First-principles data

Task: estimate the r²SCAN result for LaIr2Ge2 (lanthanum iridium germanide) (#139).
Answer: net magnetic moment 0.00 μB/atom